## cubic Ca2O6SnZr (Fm-3m)
LAK results
calculated energy gap: 4.40 eV

## trigonal ordered CdS0.5Se0.5 (P3m1), +3% (11-20) biaxial strain, out-of-plane dimension fixed
HSE06 hybrid DFT results
calculated energy gap: 1.21 eV

## monoclinic Al2LiNaO4 (C2/m), +1.2% shear deformation between [001] and [010]
DFT (PBE) results
calculated energy gap: 5.63 eV

## Al3P2As (I-4m2)
r²SCAN+D3(BJ) results
calculated energy gap: 1.83 eV

## rhombohedral AsClTa (R3m), under 2 GPa
DFT (PBEsol) results
calculated energy gap: 0.00 eV

## rhombohedral InNO3 (R3m)
DFT (PBE) results
calculated energy gap: 2.14 eV

## orthorhombic AlAsB3N3 (Pmm2)
PBE+D3(BJ) results
calculated energy gap: 0.78 eV

## monoclinic AlIn5P6 (Cm), at the lattice parameters of AlGa5P6
TPSS results
calculated energy gap: 1.35 eV